Calculated properties

transition-state theory on ωB97M-V//PBE0-D3(BJ) with Lindemann falloff gives the gas-phase reaction AlH3 → AlH + H2 (remark: this method missed its lab check on main-group rates) a log10 of the rate constant in s⁻¹ (300 °C, in 100 Pa of N2) of -13.6.
hybrid DFT (HSE06) predicts that a vacancy on the B sublattice (VB) in c-BAs (net spin moment: 1 μB for charge -2, 0 μB for charge -3) (remark: such energies were too low in their lab check) has a vertical emission energy if radiative (electron capture at charge -2) of 0.16 eV, a vertical photoionization energy (electron release from charge -3) of 0.40 eV, a vertical emission energy if radiative (hole capture at charge -3) of 1.42 eV and a vertical photoionization energy (hole release from charge -2) of 1.67 eV.
DFT-PBEsol predicts that Fe-doped wurtzite AlN with Fe on 4.17% of cation sites (unstressed, disorder represented by a single Al46Fe2N48 quasirandom cell) (remark: not checked against measurements) has a lattice constant a of 3.117 Å and a lattice constant c of 4.991 Å.
ωB97M-V with measured sublimation enthalpies and rev-vdW-DF2's formation energy of the solid predicts that the reaction Pt(PF3)4(g) + SiH3CH3(g) → PtSi(s) + 4 PF3(g) + H2(g) + CH4(g) (remark: this method missed its lab check) has a reaction enthalpy at 298 K of -0.24 eV.
r²SCAN + a Boltzmann size-effect model gives LuRu (space group No. 221) ((110) single crystal, transport along [001], fully diffuse surface scattering (p = 0)) (remark: not checked against measurements; its bulk resistivity comes from a calculation that missed its lab check) a thin-film resistivity at 295 K (5 nm thick) of 12.3 μΩ cm, a thin-film resistivity at 295 K (10 nm thick) of 9.60 μΩ cm and a thin-film resistivity at 295 K (20 nm thick) of 8.22 μΩ cm.
harmonic transition-state theory on optB88-vdW//rev-vdW-DF2 gives the reaction Al(CH3CH(CH2)CH3)3* → Al(CH3CH(CH2)CH3)2* + CH3CH(CH2)CH3* on Al-terminated γ-TiAl(110) (remark: the same calculation in rev-vdW-DF2 missed its lab check on barriers) a log10 of the forward rate constant in s⁻¹ (200 °C) of 13.0, a log10 of the forward rate constant in s⁻¹ (300 °C) of 13.0, a log10 of the forward rate constant in s⁻¹ (400 °C) of 13.0, a log10 of the backward rate constant in s⁻¹ (300 °C, per site at unit coverages) of 8.2 and a log10 of the reaction probability per collision from the gas (300 °C) of 0.0.
hybrid DFT (HSE06) predicts that O-vacancy-assisted migration of O-site F in monoclinic HfO2 (space group No. 14) (path: the lowest for long-range travel within one plane, charge +1) (remark: not checked against measurements) has a migration barrier of 3.09 eV.
transition-state theory on HSE06-D3(BJ)//r²SCAN+rVV10 gives the reaction Cl* + H* → HCl(g) (recombinative desorption) at the two atoms of one dimer (Si-Cl and Ge-H) on otherwise Cl-terminated Si(001)-(2×1) (2.36 nm² supercell) (remark: r2SCAN+rVV10 missed its lab check on barriers; the products lie above the transition state) a log10 of the rate constant of crossing the barrier in s⁻¹ (400 °C) of -2.3, a log10 of the rate constant of crossing the barrier in s⁻¹ (600 °C) of 1.3, a log10 of the rate constant of crossing the barrier in s⁻¹ (800 °C) of 3.5 and a log10 of the rate constant of crossing the barrier in s⁻¹ (1000 °C) of 5.1.